ordered Mg1.5Zn0.5SnO3 in Pm, antimony incorporated on the tin sublattice (site 1 of 2), 1 in 4 by PET-OMAD-S+D3(BJ) (machine-learned potential) (remark: doubtful: the cell isn't fully relaxed) -> substitution energy 1.49 eV
TaFeCo4 in F-43m, niobium incorporated on the tantalum sublattice, 1 in 4 by vdW-DF-cx (remark: doubtful: it includes the strain energy of another functional's geometry) -> substitution energy 0.17 eV
Li8N2Te in I41md, arsenic incorporated on the tellurium sublattice, 1 in 4 by PBEsol -> substitution energy 1.74 eV
LaZnIn in P31m, gallium incorporated on the zinc sublattice (next to 3 In and 6 La), 1 in 9 by PET-OMAD-S (machine-learned potential) -> substitution energy -0.50 eV
SrSc2O4 in Cmcm, Y substituting for Sr, 1 in 6 by HSE06 -> substitution energy -0.25 eV
ordered Cs1.5Rb0.5CuAs in Pm, potassium incorporated on the rubidium sublattice, 1 in 4 by PBEsol -> substitution energy -0.02 eV
cubic BaNbO3, lanthanum incorporated on the niobium sublattice, 1 in 7 by OFR2 (remark: doubtful: it includes the strain energy of another functional's geometry) -> substitution energy -0.45 eV
NaInGe in F-43m, magnesium incorporated on the sodium sublattice, 1 in 8 by r2SCAN+SOC (remark: doubtful) -> substitution energy 0.46 eV
In7P5As2 in I-4m2, magnesium incorporated on the indium sublattice (site 2 of 4), 1 in 14 by PET-OMAD-S (machine-learned potential) -> substitution energy 0.03 eV
CaAl2Te4 in Cccm, As substituting for Te (site 2 of 2), 1 in 16 by SevenNet-l3i5 (machine-learned potential) -> substitution energy 0.75 eV
TaAt4 in C2/m, iodine incorporated on the astatine sublattice (site 3 of 3), 1 in 24 by r2SCAN+D3(BJ) -> substitution energy -0.33 eV
CrCo2Ga in Fm-3m, Fe substituting for Cr, 1 in 8 by PET-OMat-S (machine-learned potential) -> substitution energy -0.26 eV
Zr2CuAl5 in Pbam, hafnium incorporated on the zirconium sublattice, 1 in 8 by r2SCAN -> substitution energy 0.34 eV
Sc4FeCo3 in I4/mmm, Ga substituting for Co (site 1 of 2), 1 in 12 by r2SCAN -> substitution energy -0.61 eV
Zr6MoAg in C2/m, rhenium incorporated on the molybdenum sublattice, 1 in 4 by HSE06 -> substitution energy -0.79 eV
fluorite-type PtSn2, aluminum incorporated on the platinum sublattice, 1 in 8 by LDA (remark: doubtful: it includes the strain energy of another functional's geometry) -> substitution energy 1.93 eV
Ag2SiTe3 in Cm, gold incorporated on the silver sublattice, 1 in 12 by r2SCAN+rVV10+SOC (remark: doubtful: it includes the strain energy of another functional's geometry) -> substitution energy 0.35 eV
Hf2TaSSe5, bismuth incorporated on the tantalum sublattice in a sheet, 1 in 5 by r2SCAN (remark: doubtful) -> substitution energy 1.60 eV
CsCl-type PdIn, silicon incorporated on the indium sublattice, 1 in 16 by r2SCAN (remark: doubtful) -> substitution energy 0.86 eV
Ag4TeO4S in P213, copper incorporated on the silver sublattice (3-fold site), 1 in 16 by HSE06 (remark: doubtful: it includes the strain energy of another functional's geometry) -> substitution energy 0.18 eV
Sc2PdCuAl4 in Amm2, Ti substituting for Sc (next to 10 Al and 3 Cu), 1 in 8 by r2SCAN -> substitution energy 0.89 eV
Ba2CaBiO6 in R-3, cadmium incorporated on the calcium sublattice, 1 in 4 by r2SCAN -> substitution energy 4.10 eV
Ag3PS4 in Pmn21, gallium incorporated on the silver sublattice (site 1 of 2), 1 in 12 by PET-OMAD-S (machine-learned potential) -> substitution energy 0.21 eV
reidite (ZrSiO4) in I41/a, arsenic incorporated on the silicon sublattice, 1 in 4 by r2SCAN+D3(BJ)-ATM -> substitution energy 6.75 eV